Calculated properties

We ran r2SCAN on rhombohedral Sc2RuGa3 (space group R-3m, No. 166) and found that its optical dielectric constant (real part, 633 nm) is -0.03 and its imaginary part of the dielectric function at 633 nm is 15. When rhombohedral magnesium zirconate (MgZrO3) (space group R3c, No. 161) is calculated with r2SCAN, the conduction-band effective mass parallel to the ab plane is 2.0 m₀ and the electron effective mass along the c axis is 2.3 m₀.